formula; space group; method; mean interatomic distance between sulfur and its 3 nearest neighbouring atoms [Å]
HfTaS2Se2; Cm; r2SCAN+rVV10; 2.505
SnPbSSe; Cm, monoclinic; r2SCAN+rVV10; 2.728